{"compound": "Mn4GaAl", "space_group": "P-1", "method": "r2SCAN", "remark": "53% if the elements aren't told apart", "surface area fraction of the dominant form on the equilibrium crystal shape [%]": 23}
{"compound": "Sc3AsS2", "space_group": "Immm", "method": "r2SCAN+rVV10", "remark": "100% if the elements aren't told apart", "surface area fraction of the dominant form on the equilibrium crystal shape [%]": 67}
{"compound": "CaLa5Se8", "space_group": "I-4", "method": "r2SCAN+rVV10", "remark": "62% if the elements aren't told apart", "surface area fraction of the dominant form on the equilibrium crystal shape [%]": 31}
{"compound": "Lu4SiS3", "space_group": "I4/mmm", "method": "r2SCAN+rVV10", "remark": "93% if the elements aren't told apart", "surface area fraction of the dominant form on the equilibrium crystal shape [%]": 62}
{"compound": "Sc3CO2", "space_group": "Immm", "method": "r2SCAN", "remark": "83% if the elements aren't told apart", "surface area fraction of the dominant form on the equilibrium crystal shape [%]": 50}
{"compound": "Cu2MnSe4", "space_group": "Imma", "method": "r2SCAN", "remark": "with most of the surface rearranged", "surface area fraction of the dominant form on the equilibrium crystal shape [%]": 33, "weighted surface energy of the Wulff shape [J/m2]": 0.389, "formation energy at a particle size of 5 nm [eV/atom]": -0.300, "ECS sphericity": 0.91}
{"compound": "TiNb6Mo3", "space_group": "P21/m", "method": "r2SCAN", "remark": "64% if the elements aren't told apart", "surface area fraction of the dominant form on the equilibrium crystal shape [%]": 21}
{"compound": "Ac4GeSe3", "space_group": "I4/mmm", "method": "r2SCAN+rVV10", "remark": "87% if the elements aren't told apart", "surface area fraction of the dominant form on the equilibrium crystal shape [%]": 56}
{"compound": "ScZrN2", "space_group": "P4/mmm", "method": "r2SCAN", "remark": "100% if the elements aren't told apart", "surface area fraction of the dominant form on the equilibrium crystal shape [%]": 68}
{"compound": "La5BiTe4", "space_group": "I4/mmm", "method": "r2SCAN+rVV10", "remark": "100% if the elements aren't told apart", "surface area fraction of the dominant form on the equilibrium crystal shape [%]": 66}
{"compound": "Mg2ZnTe3", "space_group": "Cc", "method": "optB86b-vdW", "surface area fraction of the dominant form on the equilibrium crystal shape [%]": 33, "ECS sphericity": 0.90}
{"compound": "YMo2Fe5Co5", "space_group": "P-1", "method": "r2SCAN", "remark": "29% if the elements aren't told apart", "surface area fraction of the dominant form on the equilibrium crystal shape [%]": 11}
{"compound": "Sc5Hf5Si6", "space_group": "Amm2", "method": "r2SCAN", "remark": "46% if the elements aren't told apart", "surface area fraction of the dominant form on the equilibrium crystal shape [%]": 31.1}
{"compound": "Sc5Bi4Te", "space_group": "I4/m", "method": "r2SCAN+rVV10", "remark": "100% if the elements aren't told apart", "surface area fraction of the dominant form on the equilibrium crystal shape [%]": 67}
{"compound": "Zr8C4O3", "space_group": "C2/m", "method": "r2SCAN", "remark": "86% if the elements aren't told apart", "surface area fraction of the dominant form on the equilibrium crystal shape [%]": 30}
{"compound": "Y4ThN5", "space_group": "C2/m", "method": "r2SCAN", "remark": "100% if the elements aren't told apart", "surface area fraction of the dominant form on the equilibrium crystal shape [%]": 68}
{"compound": "Sc4TiN5", "space_group": "I4/m", "method": "r2SCAN", "remark": "100% if the elements aren't told apart", "surface area fraction of the dominant form on the equilibrium crystal shape [%]": 66}
{"compound": "Cr3MnGa2", "space_group": "P4/mmm", "method": "r2SCAN", "remark": "54% if the elements aren't told apart", "surface area fraction of the dominant form on the equilibrium crystal shape [%]": 27}
{"compound": "Lu4GaS3", "space_group": "I4/mmm", "method": "r2SCAN+rVV10", "remark": "87% if the elements aren't told apart", "surface area fraction of the dominant form on the equilibrium crystal shape [%]": 60}
{"compound": "Fe4Ni5Zn", "space_group": "C2/m", "method": "r2SCAN", "remark": "53% if the elements aren't told apart", "surface area fraction of the dominant form on the equilibrium crystal shape [%]": 30}
{"compound": "Fe3Co4Si", "space_group": "I-4m2", "method": "r2SCAN", "remark": "57% if the elements aren't told apart", "surface area fraction of the dominant form on the equilibrium crystal shape [%]": 34}
{"compound": "ThSc2", "space_group": "Cmcm", "method": "r2SCAN", "remark": "49% if the elements aren't told apart", "surface area fraction of the dominant form on the equilibrium crystal shape [%]": 34}
{"compound": "CoRh2Pb3", "space_group": "Pmma", "method": "r2SCAN", "remark": "37% if the elements aren't told apart", "surface area fraction of the dominant form on the equilibrium crystal shape [%]": 27}
{"compound": "Zr5BN4", "space_group": "C2/m", "method": "r2SCAN", "remark": "96% if the elements aren't told apart", "surface area fraction of the dominant form on the equilibrium crystal shape [%]": 65}